Computed values

Task: estimate the PET-OMAD-S (machine-learned potential) result for Ga3AlP3Sb in #160.
Answer: V/N 22.1 Å³/atom

Q: What does PET-OMat-S (machine-learned potential) give for CdAu2Sn in #225 (remark: without LO-TO splitting)?
A: The highest phonon wavenumber at q = 0 (without LO–TO splitting) is 90 cm⁻¹.

Task: estimate the r2SCAN result for Ti5VNiPd in #25 (+1.5% biaxial strain in the (100) plane).
Answer: frequency of the lowest Γ-point optical mode (negative values denote imaginary frequencies) 139.8 cm⁻¹

Q: What does HSE06 give for FeSnF6 in #148?
A: The largest local magnetic moment (spin contribution) is 3.745 Bohr magnetons.